Calculated properties

Crystal	Symmetry	Case	Method	Remark	Result
amorphous multicomponent oxide with In, Ga and Zn cations in a mole ratio of 5:1:3	-	12 non-hydroxyl O atoms (those within 4 Å of the defect) at interstitial H (charge -1; as a hydroxyl; nearest metals Ga at 2.3 Å, Zn at 2.4 Å, In at 2.7 Å, Zn at 2.8 Å and In at 2.9 Å)	DFT (r2SCAN)	not checked against measurements; a learned potential made the glass; it may ionize in a larger cell; metals trap two of the electrons, and in HSE06 such forms are almost never as stable as charge +1; includes a lasting rearrangement of the glass; without the cell's charged background, about 0.2 eV higher per unit of positive charge	mean initial-state O 1s core-level shift (CLS) in binding energy vs. the same atoms without the defect 0.08 eV
Ir(MeCp)(chd) adsorbed on Ir(211) precovered with 1.6 (MeCp) per nm²	-	1.82 nm² cell, chd: 1,3-cyclohexadiene	rev-vdW-DF2	this method missed its lab check on clean surfaces; an adsorbate's ring lies on the surface, and has nearly left its metal	E$_{ads}$ (negative if bound) -3.14 eV
α-quartz silica	-	Al–H defect pair (Al$_{Si}$–H$_{i}$), global-minimum configuration found for each charge state	DD-r2SCAN	not checked against measurements	V$_{rel}$ (q = 0) 11.1 Å3; rate of change of formation energy with (001) in-plane biaxial tensile strain at charge 0 -53 meV/%; strain sensitivity of the defect formation energy under [100] uniaxial tensile stress, signed minimum over orientations (q = 0) -40 meV/%; rate of change of the formation energy with uniaxial-stress tensile strain along [100], q = 0, highest value over orientations -5 meV/%
amorphous GaZnO_x (Ga/Zn = 2/1)	-	O atom (bonded to 2 Ga and 2 Zn; to 2 Ga and 1 Zn without the defect; 2.60 Å from the defect) at an O vacancy holding one H (charge -1; as H on metal; the missing O was bonded to 2 Ga and 1 Zn; nearest metals Ga at 1.4 Å, Zn at 1.8 Å, Ga at 2.2 Å, Ga at 3.1 Å and Ga at 3.2 Å)	DFT (r2SCAN)	not checked against measurements; a learned potential made the glass; metals trap two of the electrons; without the cell's charged background, about 0.2 eV higher per unit of positive charge; with the core hole its sign may differ	initial-state O 1s core-level binding energy shift relative to the O average in the defect-free film 0.66 eV; change in the atom's initial-state O 1s binding energy on introducing the defect 0.53 eV
IGZO	P2/m	Li–Zn defect pair (Li$_{Zn}$–Zn$_{Ga}$), Ga and Zn ordered in rows, charge +1, spin 3/2, about C1 symmetry, nucleus: O with 1 Ga at 1.91 Å, 1 Li at 1.97 Å and 1 Zn at 2.03 Å, with the most spin	PBEsol on HSE06 geometries	-	Fermi contact hyperfine coupling a$_{iso}$ of ¹⁷O -7.39 MHz; A$_{dip}$(¹⁷O) (A∥ = A$_{iso}$ + 2A_dip) -26.3 MHz; ¹⁷O NQCC -7.05 MHz; N↑ − N↓ in the atom's Voronoi cell 0.534 electrons
clean Si(001)-2×1, with one As atom just under the site	-	reaction SiH2Cl2(g) → SiHCl2* + H* (dissociative adsorption) at the two atoms of one dimer (bare Si and bare Si), 2.36 nm² cell	HSE06-D3(BJ)//r2SCAN+rVV10	not checked against measurements; its electronic state is in doubt	adsorption energy before reaction (negative if bound) -0.69 eV
amorphous InGaO_x (In/Ga = 1/5)	-	O atom (bonded to 2 In and 1 Ga; 2.77 Å from the defect) at an O vacancy holding two H (charge 0; as two H on metals; the missing O was bonded to 3 Ga; nearest metals Ga at 2.0 Å, Ga at 2.1 Å, Ga at 2.5 Å, Ga at 3.4 Å and In at 3.5 Å)	DFT (r2SCAN)	such values missed their lab check; a learned potential made the glass; the sign means little, as η is near 1	NQCC C_Q for ¹⁷O 4.98 MHz; asymmetry parameter η of the electric field gradient tensor 0.98
2H-aluminum nitride	-	Sc–vacancy defect pair (Sc$_{Al}$–v$_{N}$), charge -2, spin 1/2, about C1 symmetry, nucleus: Al with 3 N at 1.95 to 1.98 Å, 2.77 Å from the atom with the most spin	DD-PBE0 on HSE06 geometries	-	²⁷Al nuclear quadrupole coupling constant (NQCC) -5.63 MHz; N↑ − N↓ in the atom's Voronoi cell 0.171 electrons
hydroxylated m-HfO$_2$($\bar{1}$11) with terminal and bridging OH coverages of 2.3 and 2.3 nm⁻²	-	S atom (in F3S; bonded to 3 F, and to O of the surface) of reacted SF4 (split into F3S (on O) and F (on Hf)), coverage = 0.76/nm2	r2SCAN on r2SCAN+rVV10 geometries	other products may be lower; less sure, as electrons probably drifted into a level that the hole pulls down	Bader charge on S in the core-hole state, including the charge of the hole 2.02 e; gain in QTAIM electron population of the adsorbate due to the core hole (exaggerates the charge transfer) 0.58
short-circuited metal-ferroelectric-metal stack of orthorhombic Pca2_1 ZrO$_2$(001) with LaO-terminated LaNiO$_3$(001) on both sides	-	thickness 8 cation planes, electrode cubic perovskite LaNiO$_3$ matched to the film lattice, ideal abrupt monodomain model, polarization measured from the cubic fluorite reference	PBEsol in Quantum ESPRESSO on r2SCAN+rVV10 geometries	not checked against measurements; the electrode is strained by up to 5.7%; an electrode reconstructed	out-of-plane internal field E$_{int}$ in the film (positive if parallel to the polarization) -1.9 MV/cm
the reaction CH3CH2I* → CH2CH2I* + H* on Mo(110) precovered with 2.9 (CH3)3CN per nm²	-	1.75 nm² cell	harmonic transition-state theory on optB88-vdW//rev-vdW-DF2	the same calculation in rev-vdW-DF2 missed its lab check on clean surfaces' barriers; the barrier may be too high, as the path starts above the reactants' lowest state; the path may rise further; only an estimate, as no saddle converged; further bonds break past the saddle	log10(k$_f$/s⁻¹) at 200 °C 3.9; log10(k$_f$/s⁻¹) at 300 °C 5.3; log10(k$_f$/s⁻¹) at 400 °C 6.2
amorphous multicomponent oxide with In, Ga and Zn cations in a mole ratio of 2:1:2	-	Zn atom (bonded to 4 O at 1.96 to 2.06 Å), quenched structure 5, no defects	DFT (r2SCAN)	such values missed their lab check; a learned potential made the glass	C_Q(⁶⁷Zn) 38.3 MHz; asymmetry parameter η of the electric field gradient tensor 0.32
dissociation of adsorbed Co(CH$_2$CHCH$_2$)(CO)$_3$ into Co(CH$_2$CHCH)(CO)$_3$* and H* on Si-terminated CoSi$_2$(111) bearing 2.7 N(CH$_3$)$_2$ per nm²	-	A = 1.49 nm²	optB88-vdW//rev-vdW-DF2	the same calculation in rev-vdW-DF2 missed its lab check on clean surfaces' barriers; it binds differently on the clean surface	ΔE$_{TS}$ relative to the clean surface (gas-phase reference for both) -0.02 eV
amorphous In-Ga-Zn oxide (In:Ga:Zn = 1:3:2)	-	H atom (neighbours Ga at 1.55 Å (which has 3 O); nearest O at 2.32 and 2.51 Å) at interstitial H (charge -1; as H on metal; nearest metals Ga at 1.6 Å, Zn at 2.3 Å, Zn at 2.4 Å, Ga at 2.7 Å and Zn at 3.1 Å)	LAK on r2SCAN geometries	such values missed their lab check, which had only other elements; a learned potential made the glass; usually not the lowest form at this charge	C_Q(²H) 0.080 MHz; asymmetry parameter η of the electric field gradient tensor 0.04
zinc blende gallium arsenide	-	Ni-for-Ga substitution (Ni$_{Ga}$), neutral defect with 3 unpaired electrons	PBEsol (partly with r2SCAN force constants) + T-matrix and Boltzmann transport	the same calculation in r2SCAN missed its lab check; leaves out scattering by the defect's spin or reorientation; from a small supercell, whose images affect the defect strongly; sensitive to a small gap between the defect's levels	lattice heat conductivity for 1 × 10¹⁷ defects per cubic centimetre at 300 K 35.9 W/m-K; κ$_{lat}$(300 K) at a defect concentration of 1×10¹⁸ cm⁻³ 35.8 W/m-K; phononic thermal conductivity at 300 K with 1 × 10¹⁹ defects per cubic centimetre 34.9 W/m-K; κ$_{ph}$ (T = 300 K, N$_{def}$ = 1 × 10²⁰ cm⁻³) 28.8 W/m-K; κ$_{lat}$(300 K) at a defect concentration of 1×10²¹ cm⁻³ 15.3 W/m-K
peroxyacetic acid oxidation of the Ge-Ge bond in Ge(SiH$_3$)$_2$(OH)-GeH$_3$, a cluster model of SiGe, in water	-	3 additional explicit water molecules, 1 M etchant, single-step oxidation	PBE0-D3(BJ)/SMD//B3LYP-D4	this method missed its lab check; the change with temperature is unreliable; ωB97M-V's barriers for Ge and SiGe are far above those from measured etch rates	log10 k (Eyring, per bond, k in s⁻¹, 80 °C, 1 M etchant) -5.2
C-type yttrium oxide	-	Ge–Zr defect pair (Ge$_{Y}$–Zr$_{Y}$), charge state -2, Y site with 6 O neighbours at 2.25–2.33 Å and Y site with 6 O neighbours at 2.28 Å	DFT (r2SCAN)	-	Bader charge of one Y atom 4.8 Å from the defect center 2.14 e; Bader charge of one Y atom 5.4 Å from the defect center 2.19 e
a shorted capacitor of polar (Pca21) Hf0.5Zr0.5O2 (111) between Ir(111) electrodes	-	6 cation planes thick, ordered alloy, fcc Ir strained to fit the film, abrupt single-domain model, polarization counted from cubic fluorite, with 1/2 N added for each outermost cation at its top interface, at the bottom electrode	TASK on r2SCAN+rVV10 geometries	the same calculation in r2SCAN+rVV10 missed its lab check; includes any change in the interface's bonding	electron barrier change ΔΦ$_n$ upon polarization switching (away from the electrode minus toward it) -0.18 eV
substitutional Zr at the Si site 1.4 Å below the Si-terminated (011) surface of MnP-type RhSi	-	axis convention b < a < c	BEEF-vdW on rescaled rev-vdW-DF2 geometries	the same calculation in rev-vdW-DF2 missed its lab check on pure metals; a whole plane shifted sideways, so it may depend on the slab's size; reference state: a whole plane shifted sideways, so it may depend on the slab's size	segregation energy ΔE$_{seg}$ referenced to a like site 4.2 Å beneath the surface (negative values favour this site) -0.17 eV
Zn$_2$SnO$_4$ (P$_{4122}$) with substitutional W_Sn on 6.25% of Sn sites, 7.7×10²⁰ /cm³	-	neutral dopants on a regular lattice, r2SCAN cell of the dopant-free crystal, SOC off	DFT (r2SCAN)	the same calculation in HSE06 missed its lab check; dopant states pin the Fermi level, so the carrier count is an estimate	computed change in E$_g$ with doping (host-like valence edge to host-like conduction edge) 0.057 eV
O vacancy with added F near the interface of monoclinic HfO$_2$(001) on amorphous SiO$_2$	-	distance from interface 1 into the amorphous SiO$_2$: 2.0 Å	DFT (r2SCAN)	one site in one model; not checked against measurements	binding energy (positive if bound) relative to interstitial F 4.7 Å into the amorphous SiO2 (Fermi level at the VBM of monoclinic HfO2) 3.23 eV; binding energy (positive if bound) relative to interstitial F 4.7 Å into the amorphous SiO2 (Fermi level at mid-gap of monoclinic HfO2) 3.23 eV
hydroxyl-terminated α-Al$_2$O$_3$(0001) at a bridging OH coverage of 15.3 nm⁻²	-	surface O atom (bonded to 2 Al, and to Al of the adsorbate; accepting an H bond from O; level with the adsorbate-free surface's top heavy atom) beside the adsorbed product of the step O-AlMe(OiPr)* + H2O2 → O-Al(OMe)(OiPr)* + H2O (earlier: AlMe2(OiPr) monomer binds at O-H and loses Me as CH4), coverage = 0.73/nm2	r2SCAN ΔSCF on r2SCAN+rVV10 geometries	its lab check passed, but had no case like this; the product may have lower forms	binding energy E$_b$ of the oxygen 1s level with respect to the vacuum level of the surface without adsorbates (calibrated to one measured line) 533.91 eV; O 1s binding energy shift relative to the substrate peak -0.33 eV; initial-state part of BE(O 1s) − BE(substrate O 1s) -0.69 eV; relaxation contribution to the O 1s chemical shift with respect to the substrate peak 0.36 eV
fluorinated wurtzite-phase ZnO(10$\bar{1}$0) carrying 11.9 F/nm²	-	Cl atom (bonded to 2 Zn of the surface) of reacted SiMe3Cl (split into C3H9Si (on F) and Cl (on Zn)), coverage = 0.75/nm2	PBEsol ΔSCF on r2SCAN+rVV10 geometries	its lab check passed, but had no case like this; the surface is metastable, as it has a lower form; other products may be lower	binding energy E$_b$ of the chlorine 2p3/2 level with respect to the vacuum level of the surface without adsorbates (calibrated to one measured line) 205.10 eV
gas-phase dissociative electron attachment e⁻ + S(NHMe)(NEtMe) → S(NHMe) + NEtMe⁻	-	-	CCSD(T)//ωB97X-D3(BJ)	not checked against measurements	thermodynamic threshold energy at 0 K 1.53 eV